{"formula": "amorphous In-Ga-Zn oxide (In:Ga:Zn = 2:1:2)", "case": "O atom (bonded to 1 Ga and 3 Zn; 3.01 Å from the defect) at interstitial H (charge +1; as a hydroxyl; nearest metals Ga at 2.3 Å, Ga at 2.5 Å, Zn at 2.7 Å, Ga at 3.3 Å and In at 3.3 Å)", "xc": "r2SCAN meta-GGA", "remark": "not checked against measurements; a learned potential made the glass; includes a lasting rearrangement of the glass; without the cell's charged background, about 0.2 eV higher per unit of positive charge; with the core hole its sign may differ", "initial-state O 1s binding energy relative to the average for oxygen in the defect-free film [eV]": -0.04, "initial-state O 1s core-level binding energy shift relative to the same atom in the defect-free structure [eV]": 0.18}
{"formula": "amorphous Si₃₆O₇₅H₆ cell representing SiO₂ with one OH per six silicon atoms", "case": "reaction Si-O + H2 → Si-H + H-O of one molecule with one Si-O bond, single 1.64 Å bond picked for low TS energy, attacked Si 4-fold coordinated by O, leaving O 2-fold coordinated by Si, bond angle at that O 120°", "xc": "r²SCAN+rVV10", "remark": "not checked against measurements; the glass is a bond-switching model", "E(pre-reaction complex) − E(empty glass) − E(free molecule) [eV]": -0.13}
{"formula": "clean W(110)", "case": "reaction Ta(NtBu)(NMe2)3 → C10H26N4Ta* + H* (by C-H scission; Ta(NtBu)(NMe2)3 = (tert-butylimido)tris(dimethylamido)tantalum) at a full inhibitor layer of butanethiol (bound by BuSH → C4H9* + S* + ½ H2; 2.7 per nm²), 1.48 nm² supercell", "xc": "r²SCAN+rVV10", "Bader charge of the reacting W atom at the transition state [e]": 0.29, "Bader charge of the reacting C atom at the transition state [e]": 0.56, "Bader charge of the reacting H atom at the transition state [e]": -0.26}
{"formula": "P42/nmc tetragonal ZrO₂ containing 3.12% titanium on the metal sites", "case": "stress-free, Zr₃₁TiO₆₄ SQS supercell, one configuration", "xc": "HSE06 hybrid DFT", "remark": "not checked against measurements", "orientationally averaged ε_∞": 4.76}
{"formula": "elementary step HCpEt* → CpEt* + H* on the (110) surface of molybdenum", "case": "EtCpH: 1-ethylcyclopentadiene", "xc": "RPBE//rev-vdW-DF2", "energy barrier for the surface reaction from the adsorbed initial state [eV]": 0.28, "transition-state level on the energy profile, with the gas-phase reactant as zero [eV]": -0.53}
{"formula": "the gas-phase reaction As(NHMe)3 → As(NHMe)2 + NHMe", "xc": "a collision-limit estimate on ωB97M(2)//PBE0-D3(BJ)", "remark": "not checked against measurements", "log10 of the upper limit to the high-pressure-limit rate constant (s⁻¹) at 200 °C": -11.0, "log10 of the upper limit to the high-pressure-limit rate constant (s⁻¹) at 300 °C": -5.7, "log10 of the upper limit to the high-pressure-limit rate constant (s⁻¹) at 400 °C": -2.0}
{"formula": "reduced-density amorphous InGaZnO₄ (ρ = 4.75 g cm⁻³)", "case": "Zn atom (bonded to 4 O; 3.65 Å from the defect) at an O vacancy (charge +2; the missing O was bonded to 1 In, 1 Ga and 1 Zn; nearest metals Zn at 2.0 Å, In at 2.3 Å, Ga at 2.9 Å, Zn at 3.2 Å and Ga at 3.3 Å)", "xc": "r2SCAN meta-GGA", "remark": "not checked against measurements; a learned potential made the glass; without the cell's charged background, about 0.2 eV higher per unit of positive charge; with the core hole its sign may differ", "initial-state Zn 1s binding energy relative to the average for zinc in the defect-free film [eV]": 0.32, "initial-state Zn 1s core-level binding energy shift relative to the same atom in the defect-free structure [eV]": -0.11}
{"formula": "amorphous SiO₂ with 4.1 OH per 100 Å² of surface", "case": "bis(ethylcyclopentadienyl)ruthenium adsorbed on a full inhibitor layer of acetic acid (bound by AcOH + OH* → C2H3O2* + H2O; 3.4 per nm²), 1.45 nm² supercell", "xc": "transition-state theory on optB88-vdW//r²SCAN+rVV10", "remark": "not checked against measurements; one patch of a glass that a learned potential made; the slab has a lower form; with estimated vibrations", "activation energy of non-dissociative desorption at 250 °C (Arrhenius) [eV]": 1.02, "log10 of the molecular desorption rate constant in s⁻¹ at 150 °C": 6.0, "log10 of the molecular desorption rate constant in s⁻¹ at 250 °C": 8.4, "log10 of the molecular desorption rate constant in s⁻¹ at 350 °C": 9.9}
{"formula": "(101̄0) face of GaN with no preadsorbed species", "case": "etch step *NH + HBr(g) → Br (on 1 Ga) + *NH-H (HBr splitting its H-Br bond; once the site has reacted with 1 HBr), 0.99 nm² surface cell", "xc": "transition-state theory on rev-vdW-DF2//r²SCAN+rVV10", "remark": "not checked against measurements", "log10 of the reaction rate per free site in s⁻¹ from the gas phase at 1 Torr and 25 °C": 3.0, "log10 of the reaction rate per free site in s⁻¹ from the gas phase at 1 Torr and 250 °C": 2.9, "log10 of the reaction rate per free site in s⁻¹ from the gas phase at 1 Torr and 600 °C": 3.0, "log10 of the rate constant in s⁻¹ for reaction from the adsorbed state at 25 °C": 5.1, "log10 of the rate constant in s⁻¹ for reaction from the adsorbed state at 250 °C": 8.1, "log10 of the rate constant in s⁻¹ for reaction from the adsorbed state at 600 °C": 9.7}
{"formula": "amorphous In-Zn oxide (In:Zn = 1:5)", "case": "O atom (bonded to 1 In and 3 Zn; 2.87 Å from the defect) at an O vacancy (charge 0; the missing O was bonded to 1 In and 3 Zn; nearest metals Zn at 1.6 Å, Zn at 1.7 Å, In at 2.2 Å, Zn at 2.6 Å and Zn at 3.1 Å)", "xc": "LAK on r²SCAN geometries", "remark": "such values missed their lab check; a learned potential made the glass; the sign means little, as η is near 1", "¹⁷O C_Q [MHz]": 2.56}
{"formula": "bixbyite In₂O₃", "case": "Fe dopant on an In site (Fe(In)), charge +1, spin 2, on the In site with 6 O at a mean 2.19 Å, about C2 symmetry, nucleus: In with 6 O at 2.12 to 2.39 Å, 3.85 Å from the atom with the most spin, mean of 2 alike", "xc": "DD-PBE0 on HSE06 geometries", "quadrupolar coupling constant C_Q of ¹¹⁵In [MHz]": 250, "Voronoi spin population of the atom [electrons]": 0.003}
{"formula": "a-Si₃N₄ surface bearing 4.3 NH₂ groups and 4.3 NH groups per nm²", "case": "MoO2Cl2 adsorbed on a full inhibitor layer of benzenethiol (bound by PhSH + NH2* → C6H5S* + NH3; 3.4 per nm²), less one molecule per cell,, 1.16 nm² supercell", "xc": "HSE06-D3(BJ)//r²SCAN+rVV10", "remark": "not checked against measurements; one patch of a glass that a learned potential made; the slab has a lower form", "molecular adsorption energy, E(surface + molecule) − E(surface) − E(molecule) [eV]": -1.24}